DFT results

DFT (r2SCAN) run on amorphous gallium zinc oxide with an atomic Ga:Zn ratio of 2:1, Zn atom (bonded to 3 O and 1 H; to 4 O without the defect; 1.97 Å from the defect) at an O vacancy holding two H (charge 0; as two H on metals; the missing O was bonded to 2 Ga and 1 Zn; nearest metals Ga at 2.0 Å, Zn at 2.0 Å, Ga at 2.3 Å, Ga at 3.2 Å and Ga at 3.2 Å) (remark: such values missed their lab check; a learned potential made the glass) finished: electric quadrupole interaction constant C_Q(⁶⁷Zn) = 35.5 MHz, EFG tensor asymmetry = 0.39
LAK on r²SCAN geometries run on amorphous InGaZnO_x (In/Ga/Zn molar ratio 1/1/2), Zn atom (bonded to 5 O; 3.57 Å from the defect) at interstitial H (charge -1; as H on metal; nearest metals Zn at 1.8 Å, Zn at 1.8 Å, Zn at 2.5 Å, Zn at 2.7 Å and In at 3.0 Å) (remark: such values missed their lab check; a learned potential made the glass; usually not the lowest form at this charge) finished: electric quadrupole interaction constant C_Q(⁶⁷Zn) = -22.8 MHz
DFT (r2SCAN) run on amorphous indium zinc oxide with an atomic In:Zn ratio of 1:5, Zn atom (bonded to 4 O at 1.93 to 2.14 Å), defect-free, quenched sample 5 (remark: such values missed their lab check; a learned potential made the glass) finished: electric quadrupole interaction constant C_Q(⁶⁷Zn) = 31.0 MHz, EFG tensor asymmetry = 0.66
HSE06 on r²SCAN geometries run on amorphous InGaZnO_x (In/Ga/Zn molar ratio 2/1/3), Zn atom (bonded to 5 O; 3.45 Å from the defect) at an O vacancy (charge +2; the missing O was bonded to 2 In and 1 Zn; nearest metals Zn at 2.3 Å, In at 2.3 Å, In at 2.8 Å, In at 3.1 Å and In at 3.2 Å) (remark: such values missed their lab check; a learned potential made the glass) finished: electric quadrupole interaction constant C_Q(⁶⁷Zn) = -8.8 MHz
LAK on r²SCAN geometries run on amorphous InGaZnO_x (In/Ga/Zn molar ratio 2/2/1), Zn atom (neighbours O at 1.85, 1.93, 2.03 and 2.15 Å; nearest metal Ga at 2.71 Å; 2.89 Å from the defect) at interstitial H (charge +1; as a hydroxyl; nearest metals In at 2.7 Å, Zn at 2.9 Å, In at 3.0 Å, Zn at 3.0 Å and In at 3.0 Å) (remark: such values missed their lab check; a learned potential made the glass; includes a lasting rearrangement of the glass) finished: electric quadrupole interaction constant C_Q(⁶⁷Zn) = -33.3 MHz, EFG tensor asymmetry = 0.58
DFT (r2SCAN) run on amorphous InGaZnO_x (In/Ga/Zn molar ratio 1/3/6), Zn atom (bonded to 4 O at 1.91 to 2.10 Å), defect-free, quenched sample 7 (remark: such values missed their lab check; a learned potential made the glass) finished: electric quadrupole interaction constant C_Q(⁶⁷Zn) = 25.2 MHz, EFG tensor asymmetry = 0.41
DFT (r2SCAN) run on amorphous Ga-Zn oxide (Ga:Zn = 1:5), Zn atom (bonded to 4 O at 1.92 to 2.12 Å), defect-free, quenched sample 6 (remark: such values missed their lab check; a learned potential made the glass) finished: electric quadrupole interaction constant C_Q(⁶⁷Zn) = 26.6 MHz, EFG tensor asymmetry = 0.10
LAK on r²SCAN geometries run on amorphous In-Zn oxide (In:Zn = 1:2), Zn atom (bonded to 4 O; 3.87 Å from the defect) at an O vacancy with two H 4.3 Å away (charge 0; as two H on metals; the missing O was bonded to 4 In; the metals nearest to the vacant site are In at 2.2 Å, In at 2.7 Å, In at 2.7 Å, In at 2.9 Å and Zn at 3.0 Å) (remark: such values missed their lab check; a learned potential made the glass; includes a lasting rearrangement of the glass) finished: electric quadrupole interaction constant C_Q(⁶⁷Zn) = 22.1 MHz
LAK on r²SCAN geometries run on amorphous indium zinc oxide with an atomic In:Zn ratio of 1:3, Zn atom (bonded to 4 O and 1 H; to 4 O without the defect; 1.97 Å from the defect) at an O vacancy holding one H (charge +1; as H on metal; the missing O was bonded to 4 Zn; nearest metals Zn at 1.9 Å, Zn at 2.0 Å, Zn at 2.0 Å, Zn at 3.0 Å and Zn at 3.5 Å) (remark: such values missed their lab check; a learned potential made the glass) finished: electric quadrupole interaction constant C_Q(⁶⁷Zn) = 11.0 MHz
HSE06 on r²SCAN geometries run on amorphous indium zinc oxide with an atomic In:Zn ratio of 2:1, Zn atom (bonded to 4 O; 3.52 Å from the defect) at an O vacancy holding one H (charge +1; as H on metal; the missing O was bonded to 4 In; nearest metals In at 2.1 Å, In at 2.2 Å, In at 2.4 Å, In at 2.8 Å and Zn at 3.7 Å) (remark: such values missed their lab check; a learned potential made the glass; the structure isn't a minimum in HSE06) finished: electric quadrupole interaction constant C_Q(⁶⁷Zn) = -23.3 MHz
HSE06 on r²SCAN geometries run on amorphous gallium zinc oxide with an atomic Ga:Zn ratio of 1:2, Zn atom (bonded to 4 O at 2.00 to 2.05 Å), defect-free, quenched sample 7 (remark: such values missed their lab check; a learned potential made the glass) finished: electric quadrupole interaction constant C_Q(⁶⁷Zn) = -19.2 MHz
LAK on r²SCAN geometries run on amorphous InGaZnO_x (In/Ga/Zn molar ratio 1/2/1), Zn atom (bonded to 5 O; to 4 O without the defect; 3.23 Å from the defect) at an O vacancy (charge 0; the missing O was bonded to 1 In, 1 Ga and 1 Zn; nearest metals In at 1.3 Å, Ga at 1.7 Å, Zn at 3.2 Å, In at 3.4 Å and Zn at 3.5 Å) (remark: such values missed their lab check; a learned potential made the glass; includes a lasting rearrangement of the glass) finished: electric quadrupole interaction constant C_Q(⁶⁷Zn) = 26.0 MHz
HSE06 on r²SCAN geometries run on amorphous InGaZnO_x (In/Ga/Zn molar ratio 4/1/1), Zn atom (bonded to 3 O at 1.88 to 1.98 Å), defect-free, quenched sample 7 (remark: such values missed their lab check; a learned potential made the glass) finished: electric quadrupole interaction constant C_Q(⁶⁷Zn) = 46.7 MHz
HSE06 on r²SCAN geometries run on amorphous gallium zinc oxide with an atomic Ga:Zn ratio of 1:1, Zn atom (bonded to 3 O; to 4 O without the defect; 1.72 Å from the defect) at an O vacancy (charge 0; the missing O was bonded to 1 Ga and 2 Zn; nearest metals Ga at 1.5 Å, Zn at 1.6 Å, Zn at 1.7 Å, Zn at 3.5 Å and Zn at 3.6 Å) (remark: such values missed their lab check; a learned potential made the glass) finished: electric quadrupole interaction constant C_Q(⁶⁷Zn) = -15.1 MHz
LAK on r²SCAN geometries run on amorphous InGaZnO_x (In/Ga/Zn molar ratio 3/2/1), Zn atom (with a share of the trapped electrons; neighbours O at 1.94, 2.00 and 2.19 Å; nearest metal Ga at 2.53 Å; 1.48 Å from the defect) at an O vacancy (charge 0; the missing O was bonded to 1 In, 1 Ga and 1 Zn; nearest metals Zn at 1.5 Å, Ga at 1.7 Å, In at 2.5 Å, In at 3.1 Å and Ga at 3.4 Å) (remark: such values missed their lab check; a learned potential made the glass) finished: electric quadrupole interaction constant C_Q(⁶⁷Zn) = 25.0 MHz, EFG tensor asymmetry = 0.76
HSE06 on r²SCAN geometries run on amorphous indium zinc oxide with an atomic In:Zn ratio of 1:1, Zn atom (bonded to 5 O at 1.90 to 2.34 Å), defect-free, quenched sample 5 (remark: such values missed their lab check; a learned potential made the glass) finished: electric quadrupole interaction constant C_Q(⁶⁷Zn) = 23.3 MHz
DFT (r2SCAN) run on amorphous InGaZnO4 generated with a cooling rate of 270 K/ps, Zn atom (bonded to 4 O; 1.78 Å from the defect) at an O vacancy with one H 4.0 Å away (charge +1; as H on metal; the missing O was bonded to 1 In and 2 Zn; the metals nearest to the vacant site are Zn at 1.8 Å, In at 2.2 Å, Zn at 2.3 Å, In at 2.8 Å and Ga at 3.1 Å) (remark: such values missed their lab check; a learned potential made the glass; includes a lasting rearrangement of the glass) finished: electric quadrupole interaction constant C_Q(⁶⁷Zn) = -19.9 MHz, EFG tensor asymmetry = 0.48
LAK on r²SCAN geometries run on amorphous InGaZnO_x (In/Ga/Zn molar ratio 1/1/4), Zn atom (bonded to 3 O; to 4 O without the defect; 2.06 Å from the defect) at an O vacancy (charge 0; the missing O was bonded to 3 Zn; nearest metals Zn at 1.6 Å, Zn at 1.7 Å, Zn at 2.1 Å, Zn at 3.0 Å and Zn at 3.0 Å) (remark: such values missed their lab check; a learned potential made the glass) finished: electric quadrupole interaction constant C_Q(⁶⁷Zn) = -32.9 MHz
HSE06 on r²SCAN geometries run on amorphous In-Ga-Zn oxide (In:Ga:Zn = 5:1:6), Zn atom (bonded to 4 O at 1.88 to 2.09 Å), defect-free, quenched sample 6 (remark: such values missed their lab check; a learned potential made the glass) finished: electric quadrupole interaction constant C_Q(⁶⁷Zn) = -27.3 MHz
LAK on r²SCAN geometries run on amorphous InGaZnO_x (In/Ga/Zn molar ratio 2/3/1), Zn atom (bonded to 5 O; to 4 O without the defect; 2.40 Å from the defect) at interstitial H (charge -1; as a hydroxyl; nearest metals Zn at 2.4 Å, In at 2.5 Å, In at 2.5 Å, Ga at 2.7 Å and Ga at 2.7 Å) (remark: such values missed their lab check; a learned potential made the glass; metals trap two of the electrons, and in HSE06 such forms are almost never as stable as charge +1) finished: electric quadrupole interaction constant C_Q(⁶⁷Zn) = 16.5 MHz
LAK on r²SCAN geometries run on amorphous InGaZnO_x (In/Ga/Zn molar ratio 1/3/2), Zn atom (bonded to 4 O; to 5 O without the defect; 1.95 Å from the defect) at an O vacancy (charge 0; the missing O was bonded to 2 Ga and 1 Zn; nearest metals Ga at 1.5 Å, Ga at 1.5 Å, Zn at 2.0 Å, Ga at 2.9 Å and Zn at 3.5 Å) (remark: such values missed their lab check; a learned potential made the glass) finished: electric quadrupole interaction constant C_Q(⁶⁷Zn) = 35.8 MHz